Simulation summary

We ran r2SCAN+U on BaNi2TiO6 (P-1, #2) and found that its density is 5.85 g/cm³, its E_hull (compound itself excluded from the hull) is 36 meV atom⁻¹ and its electronic density of states at the Fermi level N(EF) is 0.04 per eV per atom.

When MnCoAl2 (Fm-3m, #225) (ISPIN = 1) is calculated with DFT-r2SCAN, the E_form is -0.2 eV atom⁻¹.

When Gd2RuO5 (Pnma) is calculated with DFT-r2SCAN (remark: the magnetic order is undecided), the highest magnetic moment on any atom is 6.87 μ_B, the saturation magnetisation μ_0M_s is 0.00 T and the energetic preference for ferromagnetism over the lowest-lying alternative ordering is -7 meV per magnetic atom.

When AgAuO·H2O (P1, #1) (ISPIN = 1) is calculated with r2SCAN+rVV10, the calculated band gap Eg is 0.0 eV.